When the reaction H(g) + H* → H2(g) (abstraction by a radical) at a surface Si atom on H-covered Si(001)-2×1, strained by +3.0% in its plane (2.51 nm² cell) is calculated with HSE06-D3(BJ)//r2SCAN+rVV10 with a CCSD(T) cluster correction (remark: not checked against measurements), the energy of the separated products relative to the separated reactants is -1.13 eV, the product-complex energy relative to the separated reactants (products adsorbed, not yet desorbed) is -1.16 eV and the desorption energy of the volatile product is 0.03 eV. When a vacant Zr site paired with a W substitutional on Hf (Va<sub>Zr</sub>–W<sub>Hf</sub>) in ordered Hf<sub>0.5</sub>Zr<sub>0.5</sub>O<sub>2</sub> (space group #7) (atomically ordered alloy, global-minimum geometry for each charge state q) is calculated with HSE06 hybrid DFT (remark: the supercell may bias an open shell's anisotropy; not checked against measurements), the lowest principal elastic dipole moment at charge -4 and E<sub>F</sub> = E<sub>v</sub> (positive sign: defect expands the lattice) is 0.8 eV, the median eigenvalue of P<sub>ij</sub> for q = -4 and E<sub>F</sub> = E<sub>v</sub> (positive = lattice expansion) is 15.4 eV and the largest eigenvalue of the defect force-dipole tensor at charge -4, with the Fermi level at the valence band edge (positive when the defect expands the lattice) is 17.4 eV. We ran PBE0-D3(BJ) on gaseous CF4 and found that its permanent electric dipole moment is 0.00 D, its highest occupied molecular orbital (HOMO) level is -12.65 eV, its computed energy gap between the HOMO and LUMO is 12.66 eV, its zero-point energy (ZPE) is 45.1 kJ mol⁻¹ and its standard molar entropy at 298 K is 261 J/(mol K). We ran PBE0-D3(BJ)//ωB97X-D3(BJ) on the gas-phase EI fragmentation pathway TeO<sub>2</sub>F + e⁻ → TeOF + O⁺ + 2e⁻ (remark: not checked against measurements) and found that its thermochemical onset at 0 K is 16.29 eV.